DFT results

Mg2InBi5 (I4/mmm, No. 139) by PBEsol (remark: without LO-TO splitting) → top zone-centre optical mode 124 cm^-1
CaCuBi (F-43m, No. 216) by SOGGA (remark: without LO-TO splitting) → top zone-centre optical mode 198 cm^-1